Calculated properties

formula  system  method  remark  result
amorphous SiO2 with 4.1 OH/nm²  band of the N-C stretch of CH2 bonded to C and N (mixed with the rock of CH3 bonded to C; C-C stretch of CH3 bonded to C; one mode per cell) at the reacting site after the step O-H* + Hf(NEtMe)4 → O-Hf(NEtMe)3* + HNEtMe, cell area 1.5 nm²  rev-vdW-DF2  such values missed their lab check in r2SCAN+rVV10; one small patch, and a learned potential made the glass; the product may have lower forms  harmonic frequency 863 1/cm
Si(001)-(2×1) slab with the remaining surface sites passivated by hydrogen  band of the Ge-H stretch of GeH bonded to Ge and two Si (one mode per cell) at the reacting site after the step SbH3(g) → SbH2* + H* (at the two atoms of one dimer (bare Ge and bare Ge)), cell area 2.4 nm²  DFT-PBEsol  the product may have lower forms  harmonic frequency 2002 1/cm
β-Si3N4(0001) with surface densities of 6.0 nm⁻² for NH2 and 6.0 nm⁻² for NH  band of the antisymmetric deformation of CH3 bonded to Si (6 modes per cell) at the reacting site after the step N-H* + SiMe3Cl → N-SiMe3* + HCl, cell area 1.5 nm²  r2SCAN+rVV10  such values missed their lab check in r2SCAN+rVV10; the product may have lower forms  intensity-weighted average harmonic wavenumber 1449 1/cm; harmonic frequency with H replaced by D 1046 1/cm
HfO2(-111) (monoclinic, hydroxylated, terminal OH 2.3/nm², bridging OH 2.3/nm²)  band of the umbrella of CH3 bonded to N (2 modes per cell) at the reacting site after the step O-H* + SiMe2(NMe2)2 → O-SiMe2(NMe2)* + HNMe2, cell area 1.3 nm²  DFT-PBEsol  such values missed their lab check in r2SCAN+rVV10; the product may have lower forms  intensity-weighted average harmonic wavenumber 1380 1/cm